With r2SCAN+rVV10, we obtain for orthorhombic InPrO3 [Pnma] a density of 7.34 g/cm³ and an energy above competing phases of -38 meV/atom.
Calculations on monoclinic InCsI2 [P2_1/m] with r2SCAN+rVV10 yield a net moment of 0.0 μB per atom.
Calculations on a defect chalcopyrite Ga2ZnTe4(110) slab with the study of adsorption in HSE06 (starting from r2SCAN+rVV10's structures) yield an adsorption energy of O by HSE06 of 1.31 eV, an adsorption energy of S by HSE06 of 0.50 eV and an adsorption energy of O less that of S by HSE06 of 0.81 eV.
Calculations on huntite-type NdGa3B4O12 with HSE06 hybrid DFT (remark: without spin-orbit coupling) yield a complexity factor of the electrons in HSE06 of 1, an electron mass in HSE06, in the lightest direction of 0.56 mₑ, an electron mass in HSE06, in the heaviest direction of 0.75 mₑ, a least vertical distance from the electrons' band to the next, near its edge, in HSE06 of 0.65 eV, an assured complexity factor of the electrons in HSE06 of 1 and an assured density-of-states mass of the electrons in HSE06 of 0.59 mₑ.
Calculations on the point defect Al_i in hexagonal Ni5Ge2 [P6_3cm] with DFT (PBEsol) yield a binding energy of one added Al atom of 0.65 eV, a voltage for one added Al atom of 0.22 V, a volume that one added Al atom takes up of 11.8 Å³ and a change of the cell's net moment with one Al atom added of 0.00 μB.
With r2SCAN meta-GGA, we obtain for YGa7N8 [Cm] a bulk modulus of 176 GPa.
Calculations on a tetragonal Zr3SiO8(001) slab [I-42m] with r2SCAN+rVV10 yield a semilocal electron affinity of 3.43 eV and a semilocal ionisation energy of 7.95 eV.
Calculations on monoclinic VTi5C5 [C2/m] with DFT (PBEsol) yield a volume of 10 Å³ per atom.
Calculations on monoclinic InAsTe3 [Cm] with r2SCAN meta-GGA yield a density of 5.17 g/cm³, an energy above competing phases of 114 meV/atom, a cohesive energy of 2.53 eV/atom and a states at Fermi level of 0.11 per eV per atom.
With r2SCAN meta-GGA, we obtain for a tetragonal In2Ba3O6(100) slab [I4/mmm] a surface energy of 0.8 J/m².
With r2SCAN meta-GGA, we obtain for tetragonal Ir3Fe [I4/mmm] a net moment of 1.1 μB per atom.
Calculations on cubic ordered Mg0.75Zn0.25S [Pm-3m] with r2SCAN meta-GGA yield a volume of 17 Å³ per atom.